glassy (GeO2)0.817(Bi2O3)0.142(Al2O3)0.041 / r2SCAN+rVV10 (remark: a learned potential made the glass) / density: 5.221 g/cm³ / Young's modulus: 54.744 GPa / mean coordination of the cations: 4.469 / mean bond length: 1.925 Å / formation energy: -1.749 eV/atom
glassy Ge14Sb23Se63 (at.%) / r2SCAN+D3 (remark: a learned potential made the glass) / formation energy: -0.199 eV/atom
amorphous Al38Si28Sr20Hf14 oxynitride with 22% N / r2SCAN meta-GGA (remark: a learned potential made the glass) / static dielectric constant: 10.623
glassy Si47N25H19C9 (mass density 2.020 g cm⁻³) / r2SCAN+rVV10 (remark: a learned potential made the glass) / harmonic heat capacity (100 K): 0.237 J/(g K) / harmonic heat capacity (150 K): 0.405 J/(g K) / harmonic heat capacity (200 K): 0.555 J/(g K) / harmonic heat capacity (250 K): 0.683 J/(g K) / harmonic heat capacity (300 K): 0.789 J/(g K) / harmonic heat capacity (400 K): 0.945 J/(g K)
glassy Al25Si12.5O62.5 (at.%), substitutional Cr impurity at the Si site, average over sites / HSE06 hybrid DFT (remark: this method failed its lab check; a learned potential made the glass; HSE06 spreads holes too much in silica) / transition level above valence band (+1/0): 1.05 eV / transition level below conduction band (+1/0): 4.68 eV / transition level above valence band (0/-1): 2.78 eV / transition level below conduction band (0/-1): 2.96 eV / transition level above valence band (-1/-2): 4.84 eV / transition level below conduction band (-1/-2): 0.89 eV
glassy B0.46Al0.28Si0.26O0.652N0.652 / r2SCAN+rVV10 (remark: a learned potential made the glass) / mean Born charge (Al): 2.80 e / mean Born charge (B): 2.03 e / mean Born charge (N): -2.10 e / mean Born charge (O): -1.83 e / mean Born charge (Si): 3.22 e
glassy (In2O3)0.739(SiO2)0.139(MgO)0.122 / r2SCAN+rVV10 (remark: a learned potential made the glass) / density: 6.301 g/cm³ / Young's modulus: 108.970 GPa / mean coordination of the cations: 5.396 / mean bond length: 2.118 Å / formation energy: -1.952 eV/atom
non-crystalline Zr64Si36 (at.%) / r2SCAN meta-GGA (remark: a learned potential made the glass; not converged) / thermopower at 300 K: 1.3 μV/K
glassy Ge25Sb14Te6Se55 (at.%) / r2SCAN+rVV10 (remark: a learned potential made the glass; this method failed its lab check; its conductivities tend to be low) / Allen-Feldman thermal conductivity (600 K): 0.158 W/(m K)
glassy Ge49Si8Te29Se14 (at.%) / r2SCAN+rVV10 (remark: a learned potential made the glass) / density: 5.05 g/cm³
amorphous Ge23Te77 / r2SCAN+rVV10 (remark: a learned potential made the glass) / mean Born charge (Ge): 2.02 e / mean Born charge (Te): -0.60 e
amorphous Ga29As21Ge11Se39 / r2SCAN+rVV10 (remark: a learned potential made the glass; this method failed its lab check; its conductivities tend to be low) / Allen-Feldman thermal conductivity (600 K): 0.238 W/(m K)
glassy (ZnO)0.571(Al2O3)0.168(HfO2)0.186(In2O3)0.075 / r2SCAN+rVV10 (remark: a learned potential made the glass) / density: 5.799 g/cm³ / Young's modulus: 110.215 GPa / mean coordination of the cations: 4.684 / mean bond length: 1.979 Å / formation energy: -2.455 eV/atom
glassy (In2O3)0.379(ZnO)0.621 / r2SCAN+rVV10 (remark: a learned potential made the glass) / Cahill-Pohl minimum thermal conductivity at 300 K: 0.88 W/(m K) / Cahill-Pohl minimum thermal conductivity at high temperature: 0.97 W/(m K) / longitudinal speed of sound: 4.81 km/s / transverse speed of sound: 2.40 km/s
glassy Si71H24B5 (mass density 1.995 g cm⁻³) / r2SCAN+rVV10 (remark: a learned potential made the glass; the alloy has partly unmixed) / Cahill-Pohl minimum thermal conductivity at 300 K: 1.0 W/(m K) / Cahill-Pohl minimum thermal conductivity at high temperature: 1.2 W/(m K) / longitudinal speed of sound: 6.84 km/s / transverse speed of sound: 4.04 km/s
amorphous Zr63N16Si15Ni6 / r2SCAN meta-GGA (remark: a learned potential made the glass) / density: 6.254 g/cm³ / mean coordination: 11.183 / mean bond length: 2.941 Å / formation energy: -0.807 eV/atom